DFT results

| compound | space group | case | functional | remark | result |
|---|---|---|---|---|---|
| CaF₂ | Fm-3m, #225 | La-on-Ca substitution (La_Ca), net spin 0 μB at charge +1 and 1 μB at charge 0 | HSE06 | - | (0/1+) CTL above the VBM 8.61 eV; donor ionization energy (0/1+) 0.84 eV |
| Pd_W defect in a free-standing 2H-WSe₂ monolayer | - | - | r²SCAN+rVV10 | such values missed their lab check | (0/1+) CTL above the VBM 0.17 eV |
| cristobalite-like germanium diselenide | I-42d | Er atom occupying a Ge lattice site | HSE06 | the host's gap may be too narrow; not checked against measurements; 4f levels left out | (1-/1+) CTL above the VBM 0.64 eV; (1-/1+) CTL below the CBM 1.81 eV |
| rutile SnO₂ | P4₂/mnm, #136 | Nb–N complex (Nb_Sn–N_O), in its lowest form at each charge | HSE06 | the pair may not be bound; its two charges lie on unlike sites or axes; not checked against measurements | (0/1+) CTL above the VBM 1.40 eV; pressure coefficient of ε(+1/0) − EV -6 meV/GPa; d[EC − ε(+1/0)]/dP 61 meV/GPa |
| interstitially incorporated Ti in amorphous Al₂O₃ | - | mean over cells' lowest sites | r²SCAN+rVV10 on r²SCAN geometries | not checked against measurements; a learned potential made the glass | (3+/4+) CTL above the VBM 1.23 eV; (2+/3+) CTL above the VBM 2.81 eV |
| ordered In₀.₂₅Al₀.₇₅As | P-43m, #215 | Ti-on-In substitution (Ti_In), an ordered alloy | HSE06 | less sure for a partly filled d or f shell; this method missed its lab check | (0/1+) CTL above the VBM 0.56 eV; donor ionization energy (0/1+) 1.59 eV; acceptor ionization energy (1-/0) 1.57 eV; (1-/0) CTL below the CBM 0.59 eV |
| β-Si3N4 | P63/m | O on N's site next to a vacancy of N, on the N site with 3 Si neighbours at a mean 1.73 Å and the N site with 3 Si neighbours at a mean 1.74 Å, net spin 0 μB at charge 0 and 1 μB at charge -1, in a metastable form at charge -1 | r2SCAN | this method missed its lab check | acceptor ionization energy (1-/0) 3.85 eV; (1-/0) CTL below the CBM 1.14 eV |
| ordered Ga₀.₅Al₀.₅Sb | P-4m2, #115 | As-on-Ga substitution (As_Ga), an ordered alloy | DD-RSH-CAM | spin-orbit coupling matters here, and is left out | (0/1+) CTL above the VBM 0.52 eV; donor ionization energy (0/1+) 0.64 eV |
| α-Al₂O₃ | - | vacancy–Ge complex (Vac_O–Ge_Al), net spin 1 μB at charge -2 and 0 μB at charge -3 | HSE06 | the same atoms are lower as another defect | (3-/2-) CTL above the VBM 7.00 eV; (3-/2-) CTL below the CBM 1.11 eV |
| zinc-blende Si₀.₅Ge₀.₅ | - | vacancy–Sb complex (Vac_Si–Sb_Si), an ordered alloy, net spin 1 μB at charge 0 and 2 μB at charge -1 | HISS | the same atoms are lower as another defect; the spin is unsure; this method missed its lab check | acceptor ionization energy (1-/0) 0.65 eV; (1-/0) CTL below the CBM 0.70 eV |
| monoclinic ZrO₂ | - | Pd-on-Zr substitution (Pd_Zr), net spin 0 μB at charge -2 and 1 μB at charge -3 | HSE06 | - | (3-/2-) CTL above the VBM 4.20 eV; (3-/2-) CTL below the CBM 1.09 eV |
| zircon-type ZrSiO₄ | - | Pt in an interstitial position (Ptᵢ) | DD-RSH-CAM | a lower state may be missing; spin-orbit coupling matters here, and is left out; less sure for a partly filled d or f shell; this method missed its lab check | (2-/0) CTL above the VBM 6.08 eV; (2-/0) CTL below the CBM 1.92 eV |
| wurtzite AlN | P63mc | Ca on Al's site next to Li on Al's site, in its lowest form at each charge | r2SCAN | its two charges lie on unlike sites or axes; not checked against measurements | (2-/0) CTL above the VBM 0.97 eV; pressure coefficient of ε(0/-2) − EV 3 meV/GPa; d[EC − ε(0/-2)]/dP 39 meV/GPa |
| ferroelectric orthorhombic HfO₂ | - | Ta–Sc complex (Ta_Hf–Sc_Hf), in its lowest form at each charge | HSE06 | not checked against measurements | (0/1+) CTL above the VBM 0.58 eV; pressure coefficient of ε(+1/0) − EV -3 meV/GPa; d[EC − ε(+1/0)]/dP 12 meV/GPa |
| cubic SrTiO₃ | Pm-3m, #221 | Re-on-Sr substitution (Re_Sr) | HSE06 | spin-orbit coupling matters here, and is left out; less sure for a partly filled d or f shell; an unsure finite-size correction; the host's gap is unsure | (4+/5+) CTL above the VBM 1.58 eV; (4+/5+) CTL below the CBM 1.75 eV |
| interstitially incorporated Mn in amorphous Al₂O₃ | - | mean over cells' lowest sites | PBEsol on r²SCAN geometries | not checked against measurements; a learned potential made the glass; an electronic state is unsure; charge or spin leaves the guest in some cells | (0/1+) CTL above the VBM 3.25 eV |
| ordered Hf₀.₅Zr₀.₅O₂ | Pc, #7 | W–C complex (W_Hf–C_O), an ordered alloy, in its lowest form at each charge | r2SCAN | its two charges lie on unlike sites or axes; not checked against measurements | acceptor ionization energy (1-/0) 3.48 eV; pressure coefficient of ε(0/-1) − EV 25 meV/GPa; d[EC − ε(0/-1)]/dP -12 meV/GPa |
| cubic diamond (C) | - | substitutional Tc dopant (Tc_C), net spin 1 μB at charge 0 and 0 μB at charge -1 | r2SCAN | this method missed its lab check | acceptor ionization energy (1-/0) 2.44 eV; (1-/0) CTL below the CBM 1.92 eV |
| ordered AlSb₀.₅As₀.₅ | P-4m2, #115 | W-on-Al substitution (W_Al), an ordered alloy | DD-RSH-CAM | spin-orbit coupling matters here, and is left out; less sure for a partly filled d or f shell | (0/1+) CTL above the VBM 0.74 eV; donor ionization energy (0/1+) 0.68 eV |
| zinc-blende CdTe | F-43m, #216 | Hf-on-Cd substitution (Hf_Cd) | r²SCAN+rVV10 with HSE06 band edges + a polaron self-interaction correction | spin-orbit coupling matters here, and is left out; less sure for a partly filled d or f shell | (1+/2+) CTL above the VBM 1.19 eV; (1+/2+) CTL below the CBM 0.38 eV |
| bixbyite In₂O₃ | - | N-on-O substitution (N_O), net spin 1 μB at charge +2 and 0 μB at charge +1 | HSE06 | one charge is never the lowest (negative U) | (1+/2+) CTL above the VBM 1.54 eV; (1+/2+) CTL below the CBM 1.07 eV |
| ordered In₀.₅Al₀.₅P | P-4m2, #115 | Mo in an interstitial position (Moᵢ) | DD-RSH-CAM | a lower state may be missing; less sure for a partly filled d or f shell; this method missed its lab check | (1+/2+) CTL above the VBM 0.75 eV; (1+/2+) CTL below the CBM 1.62 eV; (0/1+) CTL above the VBM 1.31 eV; donor ionization energy (0/1+) 1.07 eV |
| InAl3P4 | P-43m | Ir on Al's site, an ordered alloy | HSE06 | spin-orbit coupling matters here, and is left out; less sure for a partly filled d or f shell; the host's gap may be too narrow | (0/1+) CTL above the VBM 0.81 eV; donor ionization energy (0/1+) 1.59 eV; acceptor ionization energy (1-/0) 1.61 eV; (1-/0) CTL below the CBM 0.80 eV |
| an extra Ru atom in amorphous GeO2 | - | mean over cells' lowest sites | PBEsol on r²SCAN geometries | not checked against measurements; a learned potential made the glass | (1+/3+) CTL above the VBM 0.76 eV; (0/1+) CTL above the VBM 2.28 eV; acceptor ionization energy (1-/0) 2.78 eV |